compound; system; functional; remark; work function of the uncoated surface [eV]
bare Ir(111); ordered monolayer of the alkyne C12H5F17 (R-C≡CH → RCC* + ½ H2, R = 1H,1H,2H,2H-perfluorodecyl), 2.62 molecules per nm², 1 per cell; BEEF-vdW on rev-vdW-DF2 geometries; not checked against measurements; 5.72
bare Al(111); ordered monolayer of the carboxylic acid C13H26O2 (R-COOH → RCOO* + ½ H2, R = dodecyl), 4.84 molecules per nm², 1 per cell; BEEF-vdW on rev-vdW-DF2 geometries; not checked against measurements; 4.32
bare Re(0001); ordered monolayer of the amine C6H7N (R-NH2 → RNH2*, R = phenyl), 3.81 molecules per nm², 2 per cell; optB88-vdW on rev-vdW-DF2 geometries; "not checked against measurements; noisy by about 0.05 eV"; 5.25